First-principles data

Formula & Functional & Interface separation energy [J m⁻²] & Shortest film–substrate distance [Å] & Interface dipole Δ [eV] \\
\hline
tetragonal InGaP$_{2}$(100) [zincblende (110)] deposited on perovskite yttrium scandate (001) & r²SCAN+rVV10 & 1.51 & 1.92 & 1.40 \\